First-principles data

Within GFN1-xTB (tight binding), Ge3C5 (Cm) (remark: doubtful: the cell and its end members may not have kept one structure) is found to have a mixing enthalpy (reference states: Ge and C, both in space group P63/mmc) of 1233 meV atom⁻¹.